Within LDA, krypton (Kr) (#225) (remark: doubtful) is found to have a hole mass (harmonic mean over directions) of 2.691 m_e. Within HSE12, LaYRe2CSi2 (#8) is found to have a density of states within about 0.2 eV of the Fermi level of 0.388 states/eV per atom. Within PBEsol, Sc7Ni2Te2 (Imm2) is found to have a volume of 20.8 Å³/atom. AgScF4 (P4/mmm) was studied in PET-MAD-S 1.6+D3(BJ) (machine-learned potential), where its formation energy equals -3.21 eV/atom. Within PBEsol, Al3SbAs2 (#164) (P3m1 ordering, 33% unlike pairs) is found to have a density of states within about 0.4 eV of the Fermi level of 0.329 states/eV per atom and an energy relative to the P-3m1 order with 33% unlike pairs of 3.292 meV/atom. Within PBEsol, PtPdTe3Se (#156) is found to have a volume of 22.8 Å³/atom. Within r2SCAN, WCo6Al5 (#65) (without spin polarization) (remark: doubtful: it includes the strain energy of another functional's geometry) is found to have an energy relative to the ferromagnetic start of 137.5 meV per Co atom. Zr3SSe3Te2 (#156) (-1.2% (0001) biaxial strain) was studied in vdW-DF-cx, where its volume equals 25.2 Å³/atom. Within B3PW91, Ca2AlBiO6 (#87) is found to have a computed band gap of 3.33 eV. C16H28CuN2O2 (C2/c) was studied in PBEsol+SOC, where its largest spin moment on one atom equals 0.519 μB and its largest orbital moment on one atom, in size equals 0.084 μB. PdCo6 (#12) was studied in PBEsol, where its density of states within about 0.2 eV of the Fermi level equals 1.059 states/eV per atom, its spin polarisation near the Fermi level equals -72.64 % and its largest spin moment on one atom equals 1.796 μB. Mg2HfTiIr2Zn2 (#115) was studied in HSE06, where its bulk modulus equals 145 GPa. ε1-copper germanide (#59) (-1% (001) biaxial strain) was studied in LDA, where its density of states within about 0.2 eV of the Fermi level equals 0.271 states/eV per atom. Within HLE17, Cs2CuBrCl6 (#139) (shear strain of +1.5% between the [001] and [100] directions) is found to have a computed band gap of 0.70 eV. Within MS-B86bl, SrCaNi8Sn4 (#97) is found to have a density of states within about 0.4 eV of the Fermi level of 0.720 states/eV per atom. Within HSE06, Fe7InCN (#131) is found to have a largest spin moment on one atom of 3.169 μB.